Calculated properties

Ge(110) with a monolayer of H (one on each outermost Ge atom), etch step (*Ge)(*GeH)2Ge• + COF2(g) → (*Ge)(*GeH)2GeF + COF(g) (the dangling bond taking F from COF2), simulation cell of 1.36 nm²
functional: r2SCAN+rVV10
Ge-F distance at the transition state (a bond that the reaction forms): 2.15 Å
F-C distance at the transition state (a bond that the reaction breaks): 1.57 Å
lower bound on the transition state's imaginary frequency: 594 cm-1

Si0.5Ge0.5(100)-(2×1), with one H on each dimer atom, etch step (*Ge)2(*SiH)Ge• + NF3(g) → (*Ge)2(*SiH)GeF + NF2(g) (the dangling bond taking F from NF3), 1.22 nm² cell
functional: r2SCAN+rVV10
remark: one random arrangement of the alloy
Ge-F distance at the transition state (a bond that the reaction forms): 2.57 Å
F-N distance at the transition state (a bond that the reaction breaks): 1.55 Å
lower bound on the transition state's imaginary frequency: 442 cm-1